Simulation summary

According to DD-PBE0 on HSE06 geometries, a substitutional osmium impurity at the indium site in c-indium sesquioxide (charge +1, spin 1, on the In site with 6 O at a mean 2.18 Å, about Ci symmetry, nucleus: In with 6 O at 2.12 to 2.22 Å, 3.83 Å from the atom with the most spin, mean of 4 alike) (remark: rough, as it's sensitive to the k-mesh; the isotropic part lacks core polarization) has an isotropic ¹¹⁵In hyperfine coupling a of 6.91 MHz and an axial ¹¹⁵In hyperfine coupling b (A∥ = a + 2b) of 0.54 MHz.
At the HSE06 level, a substitutional platinum impurity at the indium site in indium(III) phosphide (charge +1, spin 1, about Cs symmetry, nucleus: In with 4 P at 2.55 to 2.60 Å, 4.15 Å from the atom with the most spin, mean of 2 alike) (remark: the ground state is unsure; the isotropic part lacks core polarization) shows an isotropic ¹¹⁵In hyperfine coupling a of 18.7 MHz and an axial ¹¹⁵In hyperfine coupling b (A∥ = a + 2b) of 4.87 MHz.
According to DD-PBE0 on HSE06 geometries, a defect pair of a substitutional indium impurity at the hafnium site and an interstitial copper atom in m-hafnium dioxide (charge +1, spin 1/2, about C1 symmetry, nucleus: In with 7 O at 2.11 to 2.38 Å and 1 Cu at 2.51 Å, part of the defect, 2.51 Å from the atom with the most spin) (remark: the isotropic part lacks core polarization) has an isotropic ¹¹⁵In hyperfine coupling a of -23.2 MHz and an axial ¹¹⁵In hyperfine coupling b (A∥ = a + 2b) of -0.69 MHz.
According to r2SCAN on HSE06 geometries, a defect pair of a zinc-on-gallium antisite and the oxygen vacancy in indium gallium zinc oxide (space group P2/m) (Ga and Zn ordered in rows, charge 0, spin 1/2, on the O site with 2 Ga and 2 Zn at a mean 1.99 Å, about Cs symmetry, nucleus: In with 6 O at 2.15 to 2.23 Å, 3.56 Å from the atom with the most spin, mean of 2 alike) (remark: this charge is never the stable one; the isotropic part lacks core polarization) has an isotropic ¹¹⁵In hyperfine coupling a of 75.6 MHz and an axial ¹¹⁵In hyperfine coupling b (A∥ = a + 2b) of 1.17 MHz.
According to HSE06, a defect pair of substitutional indium and substitutional sulfur in germanium (at the measured lattice, charge 0, spin 1/2, about C3v symmetry, nucleus: In with 3 Ge at 2.56 Å and 1 S at 2.65 Å, part of the defect, 4.03 Å from the atom with the most spin) (remark: the cell is far too small for this state; sensitive to the k-mesh; rough, as it's sensitive to the k-mesh; the isotropic part lacks core polarization) has an isotropic ¹¹⁵In hyperfine coupling a of 23.8 MHz and an axial ¹¹⁵In hyperfine coupling b (A∥ = a + 2b) of 1.86 MHz.